First-principles data

| Compound | Space group | Functional | Remark | Energy of mixing ΔE_mix (reference states: CdTiN₂ and MgTiN₂, both in space group Pna21) [meV per atom] |
|---|---|---|---|---|
| MgCdTi₂N₄ | Pc | optB88-vdW | doubtful: it includes the strain energy of another functional's geometry | 14.71 |
| MgCd₃Ti₄N₈ | P1 | optB88-vdW | doubtful: it includes the strain energy of another functional's geometry | 10.06 |
| Mg₃CdTi₄N₈ | P1 | GGA-PBEsol | doubtful: the cell and its end members may not have kept one structure | 38.71 |